Simulation summary

Compound; Space group; Method; Result
rhombohedral Sc₈CTe₄Se₃; R3̄m, #166; r2SCAN; "unscreened Drude plasma energy 1.99 eV; minimum principal-axis bare plasma energy ħω_p,min 1.45 eV; lowest volume plasmon energy Ep 17.39 eV; percentage of solar radiation absorbed by an opaque slab 59 %; visible light transmission (VLT) through a 10 nm film 56 %; hyperbolic window width 0.00 eV"
tetragonal La₂Ni₃PtGa₄; P4̄m2, #115; r2SCAN; average volume per atom 17.9 A^3/atom